DFT results

At the optB88-vdW//rev-vdW-DF2 level, the reaction CH3NH* → CH2NH* + H* on Al-terminated Ni2Al3(10-11) (remark: the same calculation in rev-vdW-DF2 missed its lab check; the barrier may be too low, as DFT didn't follow the whole path) shows an activation barrier from the adsorbed reactant of 1.31 eV. According to HSE06, a Mg-on-Ge substitution in alpha-quartz GeO2 (most stable geometry for each charge state) (remark: a doubtful state; not checked against measurements) has a relaxation volume (charge 0) of -6.7 Å³, a slope of the formation energy with tensile biaxial strain in the (001) plane (charge 0) of 71 meV/%, a slope of the formation energy with tensile strain under uniaxial stress along [100] (charge 0, minimum over orientations) of -54 meV/% and a slope of the formation energy with tensile strain under uniaxial stress along [100] (charge 0, maximum over orientations) of 126 meV/%. According to r2SCAN+rVV10, SiHCl3 adsorbed on the clean Cu(100) surface (coverage 0.99 per nm², reacted: split into SiHCl2 (on Cu) and Cl (on Cu), 1 Si-Cl bond opened) (remark: this method missed its lab check; other products may be lower) has a reactive adsorption energy from the gas (negative if exothermic) of -1.82 eV. According to LAK on r2SCAN geometries, an O atom (bonded to 3 Ga at 1.87 to 1.96 Å) in a-InGaO (In:Ga = 1:5) (non-defective cell, melt-quench realization 7) (remark: such values missed their lab check; a learned potential made the glass; the sign means little, as η is near 1) has a quadrupole coupling C_Q of ¹⁷O of 4.26 MHz. According to HSE06, an Al-on-Zr substitution complexed with an Al-on-Zr substitution in HfZrO4 (Pc) (polar orthorhombic phase, Hf and Zr in alternate (001) planes, charge -1, spin 1/2, about C1 symmetry, nucleus: Zr with 7 O at 2.04 to 2.32 Å, 3.55 Å from the atom with the most spin) (remark: this charge is never the stable one; the isotropic part is numerically unsure by about 3 MHz; the isotropic part lacks core polarization) has an isotropic ⁹¹Zr hyperfine coupling a of 4.15 MHz. According to r2SCAN ΔSCF on HSE06 geometries, an added O atom (bonded to 2 Si at 1.61 to 1.65 Å with an angle of 138°; 0.7 Å into the Si from the interface) at interstitial O (charge 0; 0.7 Å into the Si from the interface) in a stack of Si(110)–SiO2 interface (remark: atoms' shifts narrowly missed their lab check; one small model of the interface; includes this model's interface dipole) has a core-level O 1s binding-energy shift (relative to the mean line inside the amorphous SiO2 without the defect) of -1.52 eV. According to PBEsol on HSE06 geometries, a Tc-on-Zr substitution in monoclinic ZrO2 (charge -1, spin 1, about C1 symmetry, nucleus: Zr with 7 O at 2.05 to 2.27 Å, 3.18 Å from the atom with the most spin) (remark: not checked against measurements) has a quadrupole coupling eQVzz/h of ⁹¹Zr of -18.8 MHz. According to transition-state theory with Eckart tunneling on r2SCAN-D4//ωB97X-D3(BJ), the gas-phase reaction SiCl(CH3)3 + PH3 → CH3SiCl(CH3)PH2 + CH4 (remark: the same calculation in ωB97M-V missed its lab check on rates) has a log10 of the rate constant in cm³ molecule⁻¹ s⁻¹ (100 °C, high-pressure limit) of -49.0, a log10 of the rate constant in cm³ molecule⁻¹ s⁻¹ (200 °C, high-pressure limit) of -41.6, a log10 of the rate constant in cm³ molecule⁻¹ s⁻¹ (300 °C, high-pressure limit) of -36.7 and a log10 of the rate constant in cm³ molecule⁻¹ s⁻¹ (400 °C, high-pressure limit) of -33.2.